First-principles data

Crystal; Space group; Case; Functional; Remark; Isotropic ²⁷Al HFCC [MHz]; ²⁷Al anisotropic hyperfine constant b (A∥ = a + 2b) [MHz]
w-AlN; -; Mg–C defect pair (MgAl–CN), charge 0, spin 1, about Cs symmetry, nucleus: Al with 3 N at 1.86 to 1.90 Å and 1 C at 1.95 Å, 1.95 Å from the atom with the most spin; HSE06; "the ground state is unsure; the isotropic part lacks core polarization"; -24.0; 0.90
alpha-Al2O3; R-3c; Mg on Al's site next to Y on Al's site, charge 0, spin 1/2, about C1 symmetry, nucleus: Al with 6 O at 1.85 to 1.96 Å, 1.96 Å from the atom with the most spin; PBEsol on HSE06 geometries; the isotropic part lacks core polarization; -8.81; 1.49